Formula & Symmetry & System & Functional & Remark & Result \\
\hline
tetragonal Ag-In-Ga compound Ag$_{2}$InGa & #123 & - & LDA & doubtful & Fermi velocity averaged over the Fermi surface 11.01 10⁵ m/s \\
WC & Fm-3m & on the lattice of TiC & PBEsol & doubtful & Fermi velocity averaged over the Fermi surface 7.739 10⁵ m/s \\
SrYAg2 & P4/mmm & on the lattice of SrCaAg2 & PBEsol & - & Fermi velocity averaged over the Fermi surface 4.272 10⁵ m/s; orientationally averaged unscreened plasma frequency 4.611 eV; basal-plane Drude plasma energy ħω_p 4.734 eV; unscreened plasma frequency along c 4.354 eV; bulk resistivity × MFP, directional mean 11.66 10⁻¹⁶ Ω m²; ab-plane ρ × λ 11.23 10⁻¹⁶ Ω m² \\
tetragonal InSb (indium antimonide) & #129 & - & HSE06+D3(BJ) & doubtful & Fermi velocity averaged over the Fermi surface 7.217 10⁵ m/s \\
tetragonal Sr-La-Y-Ag compound SrLaYAg & #99 & at the lattice parameters of CaLaYAg & optPBE-vdW & doubtful & Fermi velocity averaged over the Fermi surface 2.743 10⁵ m/s \\
Sc2VZn & P4/mmm & on the lattice of Sc2NbZn & HISS & doubtful & Fermi velocity averaged over the Fermi surface 3.989 10⁵ m/s \\
InSnSb2 & R-3m & - & OFR2 & - & Fermi velocity averaged over the Fermi surface 9.569 10⁵ m/s \\
RuCu3 & Cmmm & - & TPSS & doubtful & Fermi velocity averaged over the Fermi surface 5.632 10⁵ m/s \\
tetragonal Y-Ru-Zn compound Y$_{2}$RuZn & #123 & - & OFR2 & doubtful & Fermi velocity averaged over the Fermi surface 4.660 10⁵ m/s \\
orthorhombic Zn-Zr compound ZnZr$_{3}$ & #25 & - & LDA (VWN) & - & Fermi velocity averaged over the Fermi surface 2.219 10⁵ m/s \\
tetragonal Zr-Mo compound ZrMo & #129 & - & r²SCAN+D3(BJ)-ATM & doubtful & Fermi velocity averaged over the Fermi surface 3.788 10⁵ m/s \\
orthorhombic Ru-Ir compound Ru$_{3}$Ir & #25 & - & HSE06 & doubtful & Fermi velocity averaged over the Fermi surface 6.475 10⁵ m/s \\